First-principles data

## PbCl$_2$, 2D form, +4.5% biaxial strain in its plane
PBE results
elastic strain energy: 14.93 meV per atom
mean normal membrane stress (tension positive): 0.883 N/m